crystal, space group, method, remark, result
sperrylite (PtAs2), -, r2SCAN, -, elastic shear modulus 99 GPa; Young's modulus E 245 GPa
RhNiP6, #12, r2SCAN, the magnetic order is undecided, total magnetic moment per atom 0.03 μ_B/atom